| Compound | Space group | System | Functional | Result |
|---|---|---|---|---|
| (1-11)-oriented SrCo(CO3)2 surface | No. 2 | top layer O, then O and SrCoC2O2, from the bulk band edges | HSE06 | ionization energy 6.39 eV |
| Sr5Ga6O14 | No. 14 | hole trapped by its own lattice distortion | r²SCAN | trapping energy 0.95 eV; level above valence band 2.16 eV; distortion energy 1.21 eV; hopping barrier 0.36 eV |
| (0001)-oriented PbNb3S6 surface | No. 193 | top layer half a layer of Pb, then 3 S | r²SCAN | work function 3.86 eV |
| Mg2ZnTe3 | No. 9 | vacancy on the Zn sublattice, in the growth that favours it most | r2SCAN+rVV10 with HSE06 band edges | formation energy with Fermi level at valence band top (charge +3) 1.81 eV; formation energy with Fermi level at valence band top (charge -1) 2.66 eV; formation energy with Fermi level at valence band top (charge -2) 3.97 eV |